Calculated properties

formula	symmetry	system	theory	effective mass of electrons [m_0]
RbLiH2Br2Cl2	C2	+2.4% strain along the [010] axis, no transverse cell relaxation	DFT (r2SCAN)	0.44